r²SCAN run on intermetallic Mg₄Rh₂PdAg (space group No. 166) finished: mean atomic volume = 15.5 Å3/atom
r2SCAN+U run on Li₄BaCu₃F₁₂ (lithium barium copper fluoride) (space group No. 204) finished: mean atomic volume = 10.7 Å3/atom
r²SCAN run on intermetallic Sc₁₂Cu₅Bi (space group No. 71) finished: mean atomic volume = 20.8 Å3/atom
r²SCAN run on La₂CoSi (lanthanum cobalt silicide) (space group No. 38) finished: mean atomic volume = 24.8 Å3/atom
r²SCAN run on MoPt6Ga (space group P4/mmm) finished: mean atomic volume = 15.2 Å3/atom
r2SCAN+rVV10 run on Cs3Ag2MgBr9 (space group P-3m1) finished: mean atomic volume = 31.0 Å3/atom
r2SCAN+rVV10 run on Se₂F (space group No. 1) finished: mean atomic volume = 20.4 Å3/atom
r²SCAN run on Y3RhPt2Sn3 (space group P-62m) finished: mean atomic volume = 21.4 Å3/atom